Calculated properties

Calculations on TiRuFeGe [No. 216] (uniaxial ε_[001] = +3%, ε⊥ = 0) with PET-OMat-S (machine-learned potential) yield a lowest Γ-point phonon frequency excluding acoustic modes (imaginary reported as negative) of 195.6 cm^-1.
Calculations on Li2BiSbSe4 [No. 10] with HSE06 yield a lowest Γ-point phonon frequency excluding acoustic modes (imaginary reported as negative) of -64.93 cm^-1.
Calculations on LaNiBi2 [No. 129] with PBEsol yield a lowest Γ-point phonon frequency excluding acoustic modes (imaginary reported as negative) of -45.82 cm^-1.
Calculations on SiTe2 [Ibam] with r²SCAN+D3(BJ) yield a lowest Γ-point phonon frequency excluding acoustic modes (imaginary reported as negative) of 44.27 cm^-1.
With HSEsol, we obtain for Pt2Al3 [No. 139] (lattice parameters set to Ru2Al3 values) a lowest Γ-point phonon frequency excluding acoustic modes (imaginary reported as negative) of 84.49 cm^-1.
Calculations on K2CdSnS4 [No. 121] with PBEsol yield a lowest Γ-point phonon frequency excluding acoustic modes (imaginary reported as negative) of 66.81 cm^-1, a ⟨ε∞⟩ of 5.138, a polarization-averaged long-wavelength refractive index of 2.267 and a ne − no of 0.311.
With HSEsol, we obtain for Ir2Si [No. 225] a lowest Γ-point phonon frequency excluding acoustic modes (imaginary reported as negative) of 156.7 cm^-1.
With EAM (force field), we obtain for TaCo2Al [No. 225] (-2.25% biaxial strain parallel to (001)) a lowest Γ-point phonon frequency excluding acoustic modes (imaginary reported as negative) of 175.8 cm^-1.
With HSE06, we obtain for V2NiSi2 [Immm] (on the lattice of Nb2NiSi2) a lowest Γ-point phonon frequency excluding acoustic modes (imaginary reported as negative) of 14.49 cm^-1.
Calculations on ZrTeS4 [No. 10] with r²SCAN+D3(BJ) yield a lowest Γ-point phonon frequency excluding acoustic modes (imaginary reported as negative) of 28.67 cm^-1.
With PBEsol, we obtain for Nb3Al5As [C2] a lowest Γ-point phonon frequency excluding acoustic modes (imaginary reported as negative) of 87.04 cm^-1.
Calculations on Hf2V3Pt [No. 166] (uniaxially strained by +0.75% along [0001]) with PET-OMAD-S (machine-learned potential) yield a lowest Γ-point phonon frequency excluding acoustic modes (imaginary reported as negative) of 106.3 cm^-1.
Calculations on In3Sn [No. 221] with PBEsol yield a lowest Γ-point phonon frequency excluding acoustic modes (imaginary reported as negative) of 42.93 cm^-1.
Calculations on TiGe2 [No. 139] with PET-OMat-S (machine-learned potential) yield a lowest Γ-point phonon frequency excluding acoustic modes (imaginary reported as negative) of 116.7 cm^-1.
With PBEsol, we obtain for SnCd3SSe3 [R3m] a lowest Γ-point phonon frequency excluding acoustic modes (imaginary reported as negative) of 49.95 cm^-1.
With PBEsol, we obtain for ordered Sc0.75Ga0.25N [No. 65] (-0.5% biaxial strain parallel to (010)) a lowest Γ-point phonon frequency excluding acoustic modes (imaginary reported as negative) of 89.57 cm^-1.
With r2SCAN, we obtain for TlAgTe [No. 187] a lowest Γ-point phonon frequency excluding acoustic modes (imaginary reported as negative) of 28.87 cm^-1.
Calculations on La2NiCu [Amm2] with HSE06 yield a lowest Γ-point phonon frequency excluding acoustic modes (imaginary reported as negative) of 65.58 cm^-1.
With PBEsol, we obtain for Ta2TiCo9 [No. 164] (-3% biaxial strain parallel to (0001)) a lowest Γ-point phonon frequency excluding acoustic modes (imaginary reported as negative) of 110.8 cm^-1.
With r2SCAN, we obtain for LuAu5 [No. 216] a lowest Γ-point phonon frequency excluding acoustic modes (imaginary reported as negative) of -29.63 cm^-1.
With r2SCAN, we obtain for W4Si3Ge5 [Imm2] (at 5 GPa) a lowest Γ-point phonon frequency excluding acoustic modes (imaginary reported as negative) of 133.4 cm^-1.
Calculations on Cu2CdIn2Se5 [No. 8] with GAM yield a lowest Γ-point phonon frequency excluding acoustic modes (imaginary reported as negative) of 32.22 cm^-1.
Calculations on monoclinic Ba2BiTaO6 (uniaxially strained by -2% along [001]) with PBEsol yield a lowest Γ-point phonon frequency excluding acoustic modes (imaginary reported as negative) of 46.75 cm^-1, a ⟨ε∞⟩ of 5.667 and a polarization-averaged long-wavelength refractive index of 2.381.
Calculations on NiW3B4 [No. 8] ([100]–[010] shear strain: +5.4%) with HSE06 yield a lowest Γ-point phonon frequency excluding acoustic modes (imaginary reported as negative) of 96.32 cm^-1.